Calculated properties

Formula; System; Theory; Remark; Stable charge with the Fermi level at the VBM of Ge [e]; Stable charge with the Fermi level at the CBM of Ge [e]
H_i close to the Ge(001)–Al2O3 boundary; Δz = 3.9 Å into Ge from interface 1 (top (001) face, Ge against Al2O3), 2 Ge bonded in the +1 state, 1 Ge in the -1 state; HISS; "one site in one model; shallow levels aren't counted"; 1; -1